First-principles data

Ge2PtS6 (C2/m, #12); r²SCAN-L; calculated band gap 1.29 eV
In3BP4 (Pmm2, #25); r²SCAN+D3(BJ); calculated band gap 0.64 eV
dimanganese nitride (Mn2N) (P63/mmc, #194), at a pressure of 2 GPa; PET-OMat-S (machine-learned potential) (remark: without LO-TO splitting); ω_max(Γ) 570 cm⁻¹
L12 ZrRh3 (Pm-3m); LDA; electronic density of states near the Fermi level (within about 0.2 eV) 0.869 states/eV per atom; average Fermi velocity 4.478 10⁵ m/s
AlNaPH (P63mc, #186); CAM-B3LYP; calculated Eg (direct) 6.686 eV
CoAsS4 (C2/m, #12); rVV10; softest optical mode frequency at q = 0 (negative if unstable) 133.8 cm⁻¹
Si4GeSn3 (Cmm2); LDA (remark: without LO-TO splitting); ω_max(Γ) 436 cm⁻¹
YNi2Zn (P63/mmc); r²SCAN; intrinsic resistivity at 300 K 18.0 μΩ cm
MgCaK2As2 (P-4m2, #115); r²SCAN; heat of formation -0.93 eV/atom
AlPSe4 (I-4, #82), cell parameters taken from AlPS4; GGA-PBEsol; calculated band gap 0.42 eV
KNa3O2 (P-4m2); GGA-PBEsol; me* 0.34 m₀
AlYAs2 (P3m1, #156); GW (G0W0@PBE); calculated Eg (direct) 2.010 eV